DFT results

LAK on r²SCAN geometries gives Si (Fd-3m) substitutionally doped with 1.5×10²¹ cm⁻³ C (3.12 at.%) (non-SOC calculation, ordered array of neutral impurities, host at its undoped r2SCAN lattice constants) (remark: the same calculation in HSE06 missed its lab check) a theoretical change in the band gap on doping (between the host-like band edges) of 0.010 eV.

LAK on r²SCAN geometries gives 3C-SiC:N (F-43m, [N] = 3.0×10²¹ cm⁻³, 6.25% of C sites) (non-SOC calculation, ordered array of neutral impurities, host at its undoped r2SCAN lattice constants) (remark: the same calculation in HSE06 missed its lab check) a theoretical change in the band gap on doping (between the host-like band edges) of -0.030 eV.

LAK on r²SCAN geometries predicts that 4H-SiC (P63mc) with In on 2.78% of the C sites (1.3×10²¹ cm⁻³) (periodic array of neutral dopants, site beside 4 Si (hexagonal), at the undoped r2SCAN lattice, site symmetry 3m, no spin-orbit coupling) (remark: not checked against measurements; another form is close in energy, and other methods may prefer it) has a theoretical change in the band gap on doping (between the host-like band edges) of 0.133 eV.

r²SCAN predicts that Cl-substituted SnO2 (P42/mnm, 1.56% of the O sublattice, dopant concentration 8.6×10²⁰ cm⁻³) (ordered neutral dopants, lattice constants fixed at pristine r2SCAN values, dopant site symmetry mm2, SOC neglected) (remark: the same calculation in HSE06 missed its lab check; another form is close in energy, and other methods may prefer it) has a theoretical change in the band gap on doping (between the host-like band edges) of 0.000 eV.

HSE06 on r²SCAN geometries gives Si (Fd-3m) with Ge on 3.12% of the Si sites (1.5×10²¹ cm⁻³) (periodic array of neutral dopants, at the undoped r2SCAN lattice, no spin-orbit coupling) (remark: this method missed its lab check) a theoretical change in the band gap on doping (between the host-like band edges) of -0.013 eV.

LAK on r²SCAN geometries predicts that InGaZnO4 (R3m) with Ge on 11.1% of the Zn sites (1.4×10²¹ cm⁻³) (crystal with Ga and Zn in separate layers, periodic array of neutral dopants, at the undoped r2SCAN lattice, no spin-orbit coupling) (remark: the same calculation in HSE06 missed its lab check) has a theoretical change in the band gap on doping (between the host-like band edges) of -0.004 eV.

HSE06 on r²SCAN geometries gives 4H-SiC (P63mc) with a substitutional Sn concentration of 1.0×10²¹/cm³ (2.08% of Si lattice sites) (uncharged dopants in a regular array, each on a hexagonal site next to 4 carbon atoms, r2SCAN lattice as before doping, 3m symmetry at the dopant, SOC ignored) (remark: this method missed its lab check; another form is close in energy, and other methods may prefer it) a theoretical change in the band gap on doping (between the host-like band edges) of 0.010 eV.

r²SCAN predicts that monoclinic β-Ga2O3 (C2/m) with 1.67% of the Ga atoms replaced by Mo (6.3×10²⁰ cm⁻³) (ordered neutral dopants, site CN = 6 (O neighbors), undoped-host lattice (r2SCAN), w/o SOC) (remark: not checked against measurements; other states lie between the host-like edges) has a theoretical change in the band gap on doping (between the host-like band edges) of 0.068 eV.